crystal & symmetry & theory & energy above the convex hull [meV/atom] & cohesive energy [eV atom⁻¹] & density ρ [g cm⁻³] & formation energy with SOC [eV atom⁻¹] \\
\hline
BaBiO2(NO3) & Cm & r²SCAN & 0.0 & 4.40 & 5.50 & -1.439 \\